r2SCAN+rVV10 predicts that O2 on am-Ta2O5 with a surface OH concentration of 4.7×10¹⁴ cm⁻² (0.79 intact molecules per nm²) (remark: one small patch, and a learned potential made the glass; the surface is metastable, as it has a lower form) has a minimum non-bonding separation of adsorbate O from surface Ta of 3.65 angstrom and a maximum adsorption-induced O–O bond length change of 0.001 angstrom.